Calculated properties

* CN$_{4}$Si$_{2}$ in Aea2, -2% biaxial strain in the (001) plane: PBEsol electron band mass 0.88 m₀
* O$_{6}$SnSr$_{2}$Ti in Pmm2: PBEsol electron band mass 1.13 m₀
* ordered Ba$_{0.5}$Sr$_{0.5}$O in R$\bar{3}$m, -4.5% biaxial strain in the (0001) plane: r2SCAN electron band mass 0.51 m₀
* Ge$_{4}$N$_{4}$OS in Cm: LDA electron band mass 0.29 m₀
* RbAlSiO4 in P63, -3% uniaxial strain along [11-20]: PBE electron band mass 0.46 m₀
* tetragonal Ruddlesden-Popper Sr3Hf2O7 in I4/mmm, at 6 GPa: PBEsol electron band mass 0.47 m₀
* Be$_{2}$Hg$_{3}$S$_{8}$Zn$_{3}$ in P3m1: PW91 (remark: doubtful: the gap is so narrow that the bands may be inverted) electron band mass 0.11 m₀
* AgCl$_{2}$Li in I4$_{1}$/amd: rev-vdW-DF2 electron band mass 0.38 m₀
* S$_{6}$Sb$_{2}$TiZn in R3: PBEsol electron band mass 0.66 m₀
* sodium peroxide in Immm, -2.4% biaxial strain in the (010) plane: PBEsol electron band mass 0.75 m₀
* MgMnS$_{2}$ in P$\bar{4}$m2: PBE electron band mass 1.64 m₀
* ScPb2TaO6 in Amm2: r2SCAN (remark: doubtful) electron band mass 0.83 m₀
* Cu4Cl3Br in P3m1: PBEsol electron band mass 0.18 m₀
* As$_{4}$Cl$_{2}$CrH$_{12}$I in C2/m: LAK (remark: doubtful) electron band mass 1.31 m₀
* AlB$_{3}$N$_{4}$ in Pmm2, at 2 GPa: GFN1-xTB (tight binding) electron band mass 1.23 m₀
* AlLiO$_{6}$Ti$_{2}$ in Pmm2, at 3 GPa: LDA (remark: doubtful) electron band mass 2.25 m₀
* AuCsO in Cmcm: rSCAN electron band mass 0.93 m₀
* ordered Hf$_{0.4}$Zr$_{0.6}$O$_{2}$ in R$\bar{3}$m, -3% uniaxial strain along [0001]: LAK electron band mass 1.04 m₀
* monoclinic soda ash: PBE electron band mass 0.61 m₀
* Ge8Se3Te5 in Cm: rev-vdW-DF2 (remark: doubtful: the gap is so narrow that the bands may be inverted) electron band mass 0.49 m₀
* BaSrHfZrO6 in P2/m: PBE (remark: doubtful: the result may have an error that comes from the set-up or the analysis) electron band mass 0.52 m₀
* Fe$_{2}$O$_{6}$PbTi in R3, on the lattice of BaFe2TiO6: PBE+U (remark: doubtful) electron band mass 5.96 m₀
* GeHf$_{3}$O$_{8}$ in Cmmm: r2SCAN (remark: doubtful) electron band mass 0.77 m₀
* Ge$_{2}$Sc$_{2}$Te$_{5}$ in P$\bar{3}$m1: rev-vdW-DF2 electron band mass 0.50 m₀